DFT results

Within DFT (LDA), NbTa2CN2 (space group P-6m2) (remark: doubtful: it includes the strain energy of another functional's geometry) is found to have a heat of formation of -1.17 eV per atom. HfV4N5 (space group I4/m) was studied in WC (remark: doubtful: it includes the strain energy of another functional's geometry), where its heat of formation equals -1.33 eV per atom. BiSbSeTe₂ (space group R3m) was studied in PBE+D3(BJ), where its heat of formation equals -0.25 eV per atom. Within PW91, SnGeO₂ (space group P4/nmm) (remark: doubtful: it includes the strain energy of another functional's geometry) is found to have a heat of formation of -1.17 eV per atom. Within DFT-PBEsol, CaCrCl₅ (space group C2/c) is found to have a heat of formation of -1.62 eV per atom. Experimentally, GeSb2Te4 (phase not stated) has a formation enthalpy of -92 kJ/mol. GST124 (GeSb₂Te₄) (space group I-4m2) was studied in PET-MAD-S 1.6 (machine-learned potential), where its heat of formation equals 0.01 eV per atom. Within DFT-PBEsol, L10 iron palladium (ferromagnetic) is found to have a heat of formation of -0.03 eV per atom. NaYPd₁₀ (space group P6/mmm) was studied in DFT-PBE (remark: doubtful: it includes the strain energy of another functional's geometry), where its heat of formation equals -0.24 eV per atom. Within DFT-PBE, Mg14ZnAl (space group Amm2) is found to have a heat of formation of 0.00 eV per atom. Within DFT-PBEsol, TiSeN2S (space group I-4m2) is found to have a heat of formation of -0.04 eV per atom. SnSi5C6 (space group P3m1) was studied in DFT-PBE (remark: doubtful: it includes the strain energy of another functional's geometry), where its heat of formation equals 0.01 eV per atom. Within DFT-PBEsol, HfWO₅ (space group I4mm) (remark: doubtful: it includes the strain energy of another functional's geometry) is found to have a heat of formation of -2.56 eV per atom. TiMo₂NbS₈ (space group P3m1) was studied in vdW-DF-C09 (remark: doubtful: it includes the strain energy of another functional's geometry), where its heat of formation equals -1.25 eV per atom. In₄TeSe₂S (space group P3m1) was studied in PBE+D3(BJ), where its heat of formation equals -0.44 eV per atom. Within PBE+U, Eu₂MgMoO₆ (space group Fm-3m) is found to have a heat of formation of -2.87 eV per atom. Within DFT-PBEsol, Pb₂InSbO₆ (space group P4/mmm) is found to have a heat of formation of -1.26 eV per atom. Measurements on Ge3N4 (phase not stated) find a formation enthalpy of -15.1 kcal/mol, or -0.0935 eV/atom (298 K). beta-germanium nitride (P63 before optimization) was studied in DFT-PBEsol, where its heat of formation equals -0.19 eV per atom. Ni4GeSi3 (space group Pm) was studied in DFT (r2SCAN) (remark: doubtful: it includes the strain energy of another functional's geometry), where its heat of formation equals -0.42 eV per atom. ScSbSeTe₂ (space group R3m) was studied in PBE+D3(BJ), where its heat of formation equals -0.77 eV per atom. Within DFT-PBE, Al₄B₄Sb₅As₃ (space group P3m1) is found to have a heat of formation of 0.17 eV per atom. MoAg (space group Cmmm) was studied in PET-OMat-S (machine-learned potential), where its heat of formation equals 0.50 eV per atom. Within MACE-MPA-0 (machine-learned potential), In₆CS (space group P-6m2) is found to have a heat of formation of 0.43 eV per atom. Within DFT (r2SCAN), InBiC3N6 (space group R3c) is found to have a heat of formation of 0.06 eV per atom. ScV₂N₂Cl (space group P-6m2) was studied in DFT (LDA) (remark: doubtful: it includes the strain energy of another functional's geometry), where its heat of formation equals -1.40 eV per atom. Ru₃Co₂Ni (space group P4/mmm) was studied in DFT (LDA) (remark: doubtful: it includes the strain energy of another functional's geometry), where its heat of formation equals 0.37 eV per atom. Bi2TaNb3Ge4Sb2 (space group I4mm) was studied in DFT-PBE (remark: doubtful: it includes the strain energy of another functional's geometry), where its heat of formation equals -0.18 eV per atom. Within MACE-MPA-0 (machine-learned potential), SrTi₃O₆ (space group P4/mmm) is found to have a heat of formation of -2.83 eV per atom. In₃Ga₅Se₆S₂ (space group P3m1) was studied in rev-vdW-DF2, where its heat of formation equals -0.55 eV per atom. Within DFT-PBE, SrV₁₂Mn₁₆ (space group I-42m) is found to have a heat of formation of 0.10 eV per atom. Pb₃SSeTe (space group P3m1) was studied in PET-OMat-S (machine-learned potential), where its heat of formation equals -0.50 eV per atom. Mg₄CdHgO₆ (space group P2/m) was studied in WC (remark: doubtful: it includes the strain energy of another functional's geometry), where its heat of formation equals -2.01 eV per atom. GaIn₂PAs₂ (space group P3m1) was studied in DFT-PBEsol, where its heat of formation equals -0.23 eV per atom.